Calculated properties

Calculations on ScHfZrAl3 (Imm2) with rev-vdW-DF2 (remark: doubtful: it includes the strain energy of another functional's geometry) yield a formation energy referenced to the Imma phases of ScZr2Al3 and ScHf2Al3 of -1.348 meV/atom.